Calculated properties

DFT (r2SCAN) run on HfTiWC2 in R3m, on the lattice of HfVWC2 finished: average nearest-neighbor distance = 2.146 Å, average distance from the Ti site to its 6 nearest neighbors = 2.171 Å
DFT-PBEsol run on cubic ZrW3N4 in Pm-3m, lattice parameters set to ZrTi3N4 values finished: average nearest-neighbor distance = 2.157 Å, average distance from the W site to its 6 nearest neighbors = 2.157 Å
DFT (r2SCAN) run on CdSnS2 in P-4m2, on the lattice of CdZnS2 finished: average nearest-neighbor distance = 2.396 Å, average distance from the Sn site to its 4 nearest neighbors = 2.537 Å
DFT-PBEsol run on trigonal LaAl2Ge2 in P-3m1, [0001] axis strained by +2%, remaining dimensions unchanged finished: average nearest-neighbor distance = 2.672 Å, smallest first-neighbour distance of lanthanum = 3.123 Å, maximum distance from La to its first-shell neighbors = 3.123 Å
DFT (r2SCAN) run on orthorhombic AsAlNP in Pmm2, lattice parameters set to GaAlNP values finished: average nearest-neighbor distance = 2.042 Å, average distance from the As site to its 4 nearest neighbors = 2.205 Å
DFT-PBEsol run on rhombohedral VNbCN in R3m, lattice parameters set to TiNbCN values finished: average nearest-neighbor distance = 2.124 Å, average distance from the V site to its 6 nearest neighbors = 2.139 Å
DFT-PBEsol run on IrCuAl2 in P4/mmm, on the lattice of NiCuAl2 finished: average nearest-neighbor distance = 2.503 Å, average distance from the Ir site to its 8 nearest neighbors = 2.541 Å
DFT-PBEsol run on A15 V3Ge in Pm-3n, on the lattice of V3Si finished: average nearest-neighbor distance = 2.393 Å, average distance from the Ge site to its 12 nearest neighbors = 2.599 Å
DFT-PBEsol run on tetragonal ZrTi2HfN4 in P4mm, lattice parameters set to ZrTi2NbN4 values finished: average nearest-neighbor distance = 2.094 Å, average distance from the Hf site to its 6 nearest neighbors = 2.191 Å
DFT-PBEsol run on cubic SrS in Fm-3m, lattice parameters set to BaS values finished: average nearest-neighbor distance = 3.171 Å, average distance from the Sr site to its 6 nearest neighbors = 3.171 Å
DFT (r2SCAN) run on trigonal SrGaSnH in P3m1, [0001] axis strained by +4.5%, remaining dimensions unchanged finished: average nearest-neighbor distance = 2.190 Å, smallest first-neighbour distance of strontium = 2.602 Å, maximum distance from Sr to its first-shell neighbors = 2.602 Å
DFT-PBEsol run on orthorhombic ordered Si0.5Ge0.25Sn0.25 in Pmm2, (001) biaxial strain, ε∥ = +2.25%, ε⊥ = 0 finished: average nearest-neighbor distance = 2.485 Å, smallest first-neighbour distance of germanium = 2.470 Å, maximum distance from Ge to its first-shell neighbors = 2.628 Å
DFT-PBEsol run on tetragonal Hf2Pd in I4/mmm, lattice parameters set to Hf2Cu values finished: average nearest-neighbor distance = 2.821 Å, average distance from the Pd site to its 12 nearest neighbors = 2.927 Å
DFT-PBEsol run on monoclinic TiMo3 in P2/m, lattice parameters set to WMo3 values finished: average nearest-neighbor distance = 2.696 Å, average distance from the Ti site to its 8 nearest neighbors = 2.718 Å
DFT-PBEsol run on trigonal Hf2NbC2N in P3m1, lattice parameters set to Hf2ZrC2N values finished: average nearest-neighbor distance = 2.272 Å, average distance from the Nb site to its 6 nearest neighbors = 2.274 Å
DFT-PBEsol run on rhombohedral TlYS2 in R-3m, lattice parameters set to KYS2 values finished: average nearest-neighbor distance = 2.836 Å, average distance from the Tl site to its 6 nearest neighbors = 3.156 Å